Calculated properties

In6Ga2Te5SeS2 (Cm) / rev-vdW-DF2 / ΔE_mix vs. R3m In3GaSe3S and R3m In3GaTe3S: 12.66 meV per atom